First-principles data

CdHg$_{4}$S$_{3}$Te$_{2}$ (space group R3m, no. 160)
functional: PET-MAD-S 1.6 (machine-learned potential)
bulk modulus B: 45 GPa

SnInBiSe (space group P3m1, no. 156)
functional: PET-OMAD-S+D3(BJ) (machine-learned potential)
bulk modulus B: 40 GPa

Sc$_{3}$NiGa$_{3}$Ge$_{2}$ (space group P$\bar{6}$2m, no. 189)
functional: SevenNet-0 (machine-learned potential)
bulk modulus B: 92 GPa

Zn2SnSeS3 (space group Cm)
functional: DFT-PBEsol
bulk modulus B: 39 GPa

SrCaCdS$_{3}$ (space group C2/c, no. 15)
functional: MACE-MPA-0+D3(BJ) (machine-learned potential)
bulk modulus B: 60 GPa

AlPtCu$_{4}$ (space group F$\bar{4}$3m, no. 216)
functional: EAM (force field)
bulk modulus B: 133 GPa

TiTa$_{4}$NbC$_{6}$ (space group P3m1, no. 156)
functional: PET-MAD-S 1.6 (machine-learned potential)
bulk modulus B: 247 GPa

Ti2GaB6 (space group R-3m)
functional: DFT-HSE06
bulk modulus B: 236 GPa

InAl$_{3}$P$_{2}$SbAs (space group Cm, no. 8)
functional: PET-OMAD-S (machine-learned potential)
bulk modulus B: 65 GPa

Ta5MoN6 (space group Imm2)
functional: PET-MAD-S 1.6 (machine-learned potential)
bulk modulus B: 289 GPa

Cs3SO4H (space group P-43m)
functional: SevenNet-0 (machine-learned potential)
bulk modulus B: 19 GPa

Mg$_{2}$ZrO$_{4}$ (space group Imma, no. 74)
functional: rigid-ion Morse (force field)
bulk modulus B: 145 GPa